Computed values

| compound | symmetry | system | theory | remark | result | measured |
|---|---|---|---|---|---|---|
| orthorhombic Sn15MnO32 | Fmmm | (010) surface | r2SCAN meta-GGA | - | surface energy 1.81 J/m2 | - |
| orthorhombic HgRb2Te2 | Ibam | - | G0W0@r²SCAN | - | calculated band gap by G0W0 2.54 eV | - |
| rhombohedral ordered Hg0.125Zn0.875HfF6 | R-3 | - | PBE0 | - | calculated band gap 7.50 eV | - |
| trigonal ordered GaSe0.5S0.5 | P-3m1 | - | the single-layer tool (HSE06, on r²SCAN+D4's structure) | - | band gap of a free layer in HSE06 3.11 eV | - |
| Ta4SiC2 | Cmcm | (130) surface | r2SCAN meta-GGA | - | adsorption energy of F by r2SCAN -1.818 eV | - |
| monoclinic Lu2O4 | C2/m | F interstitial defect (F_i) | r²SCAN, against HSE06's band edges | - | defect's acceptor level, above the valence-band top 0.98 eV; defect's deepest level, from the nearer band edge 0.98 eV | - |
| ScIr2In | P4/mmm | (111) surface | r2SCAN meta-GGA | - | work function 4.70 eV | - |
| cubic Al4ZrHo | F-43m | (110) surface | r2SCAN meta-GGA | - | work function 4.08 eV | - |
| perovskite CrInO3 | - | - | r2SCAN meta-GGA | - | volume 10.5 Å³/atom | - |
| orthorhombic Mg2BaO3 | Immm | - | r²SCAN+rVV10 | - | shear modulus 70 GPa; Young's modulus 175 GPa | - |
| tetragonal BeNi2 | I4/mmm | - | DFT (PBEsol) | - | volume 9.2 Å³/atom | - |
| tetragonal CuYOSe | P4/nmm | - | HSE06 hybrid DFT | - | calculated band gap 2.43 eV | optical gap 2.58 eV (polycrystal, bulk) |
| tetragonal InHf | P4/mmm | (201) surface | r2SCAN meta-GGA | - | surface energy 1.53 J/m2 | - |
| monoclinic Mn3Ni2O8 | C2/m | - | r²SCAN+U, quasi-harmonic to first order | - | mean linear thermal expansion at 300 K by r2SCAN+U 6.4 10⁻⁶/K; mean linear thermal expansion from 300 to 1000 K by r2SCAN+U 8.2 10⁻⁶/K; mean Grüneisen parameter at 300 K by r2SCAN+U 0.94; thermal pressure coefficient at 300 K by r2SCAN+U 2.76 MPa/K | - |
| orthorhombic MgB7 | Imma | N interstitial defect (N_i) | the study of a defect (r²SCAN, against HSE06's band edges) | - | defect's formation energy in mid-gap, under the growth that favours it 4.35 eV; interstitial's formation energy in mid-gap, from its element 1.11 eV | - |
| orthorhombic CuYBaTe3 | Cmcm | (130) surface | band alignment (HSE06, as a correction to r²SCAN+rVV10) | about 1.0 eV more on a face of like energy | limiting barrier from silicon by HSE06 -1.16 eV; barrier for holes from silicon by HSE06 at the most stable face -1.16 eV | - |